Simulation summary

r²SCAN gives ZrVN2 [P4/mmm, No. 123] (at 2.5 gigapascals) an electronic density of states near the Fermi level (within about 0.2 eV) of 0.403 states/eV per atom, a degree of spin polarisation around EF of 45.43 % and a max. atomic spin moment ms of 1.790 μ_B.
AM05 predicts that Li2CuGe [F-43m, No. 216] (cell parameters taken from Li2AuGe) has an electronic density of states near the Fermi level (within about 0.2 eV) of 0.288 states/eV per atom and a mean carrier speed at the Fermi energy of 8.759 10⁵ m/s.
GGA-PBE gives Mn6CuZnN2 [P4/mmm, No. 123] an electronic density of states near the Fermi level (within about 0.2 eV) of 0.860 states/eV per atom, a degree of spin polarisation around EF of -19.82 % and a max. atomic spin moment ms of 1.926 μ_B.
revTPSS predicts that LaNbS4 [Cm, No. 8] (remark: doubtful) has an electronic density of states near the Fermi level (within about 0.2 eV) of 0.284 states/eV per atom.
AM05 predicts that Co2IrPd2Si5 [P4mm, No. 99] has an electronic density of states near the Fermi level (within about 0.2 eV) of 0.586 states/eV per atom.
LDA gives TiVCo2 [Pmm2, No. 25] (biaxially strained by +2.4% in the (001) plane, cell otherwise fixed) an electronic density of states near the Fermi level (within about 0.2 eV) of 1.404 states/eV per atom and a mean carrier speed at the Fermi energy of 2.215 10⁵ m/s.
PW91 predicts that ordered PdNiSi0.5Ge1.5 [Pm, No. 6] (+2% equibiaxial strain in (001)) has an electronic density of states near the Fermi level (within about 0.2 eV) of 0.326 states/eV per atom, a strain energy per atom of 5.593 meV/atom and an average in-plane stress (tensile positive) of 2.855 GPa.
TPSS gives Hf2RuN3 [I4/mmm, No. 139] an electronic density of states near the Fermi level (within about 0.2 eV) of 0.263 states/eV per atom.
LDA predicts that T-La2CuO4 [I4/mmm] (+2% uniaxial strain along [001]) has an electronic density of states near the Fermi level (within about 0.2 eV) of 0.150 states/eV per atom.
GGA-PBE predicts that LuNi2B2Ge [I4/mmm, No. 139] has an electronic density of states near the Fermi level (within about 0.2 eV) of 0.361 states/eV per atom.
GGA-PBEsol predicts that platinum monogermanide [F-43m, No. 216] (cell parameters taken from SnGe) has an electronic density of states near the Fermi level (within about 0.2 eV) of 0.576 states/eV per atom and a mean carrier speed at the Fermi energy of 6.869 10⁵ m/s.
GGA-PBEsol predicts that Pt4SiGe3 [Pm] (+0.5% biaxial strain in the (100) plane) has an electronic density of states near the Fermi level (within about 0.2 eV) of 0.248 states/eV per atom, a strain energy per atom of 0.508 meV/atom and an average in-plane stress (tensile positive) of 1.112 GPa.
r²SCAN predicts that TaNbC2 [P4/mmm] has an electronic density of states near the Fermi level (within about 0.2 eV) of 0.323 states/eV per atom and a mean carrier speed at the Fermi energy of 8.887 10⁵ m/s.
LDA predicts that ε-dititanium nitride [P4_2/mnm, No. 136] has an electronic density of states near the Fermi level (within about 0.2 eV) of 0.480 states/eV per atom.
In the lab, Ni (fcc, Fm-3m) shows an ordered moment of 0.6 μB (for Ni, 0 K, neutron diffraction). WC gives hexagonal close-packed nickel an electronic density of states near the Fermi level (within about 0.2 eV) of 2.057 states/eV per atom, a mean carrier speed at the Fermi energy of 2.099 10⁵ m/s, a degree of spin polarisation around EF of -83.29 % and a max. atomic spin moment ms of 0.680 μ_B.
LDA gives Hf2Ta3C5 [R-3m, No. 166] (+1% equibiaxial strain in (0001)) an electronic density of states near the Fermi level (within about 0.2 eV) of 0.277 states/eV per atom.
GGA-PBEsol gives Fe2NiSi [F-43m] an electronic density of states near the Fermi level (within about 0.2 eV) of 0.991 states/eV per atom, a mean carrier speed at the Fermi energy of 2.773 10⁵ m/s, a degree of spin polarisation around EF of -50.23 % and a max. atomic spin moment ms of 2.472 μ_B.
vdW-DF-C09 gives Au3Cu3Sn2 [Pmm2, No. 25] an electronic density of states near the Fermi level (within about 0.2 eV) of 0.274 states/eV per atom.
LAK gives Ag3In3Pb2 [Pmm2, No. 25] (at 4 gigapascals) an electronic density of states near the Fermi level (within about 0.2 eV) of 0.341 states/eV per atom.
LDA gives Ag7In3 [P3m1] (-1.5% biaxial strain in the (0001) plane) an electronic density of states near the Fermi level (within about 0.2 eV) of 0.305 states/eV per atom and an average in-plane stress (tensile positive) of -2.985 GPa.
GGA-PBEsol predicts that NaCuSc2Te4 [P4/mmm, No. 123] has an electronic density of states near the Fermi level (within about 0.2 eV) of 0.277 states/eV per atom.
RPBE gives a 2D form of ZrSiCSn (cell parameters taken from PbSiCSn) an electronic density of states near the Fermi level (within about 0.2 eV) of 1.188 states/eV per atom.
GGA-PBE gives Hf3CN2 [P-3m1, No. 164] (+1% [0001] uniaxial strain) an electronic density of states near the Fermi level (within about 0.2 eV) of 0.260 states/eV per atom.
SCAN gives Ru6Ge2Si [P-6, No. 174] (cell parameters taken from Pd6Ge2Si) an electronic density of states near the Fermi level (within about 0.2 eV) of 0.914 states/eV per atom, a degree of spin polarisation around EF of -44.72 % and a max. atomic spin moment ms of 0.767 μ_B.